Formula; System; Theory; Interlayer binding energy of the bilayer [J/m^2]
GaTe; isolated sheet, 180°-twisted bilayer with Te in the hollow position; PET-OMat-S+D3(BJ) (machine-learned potential); 0.295
SnS₂; isolated sheet, bilayer, one layer rotated by 180°, S directly above Sn; PBE+D3(BJ); 0.298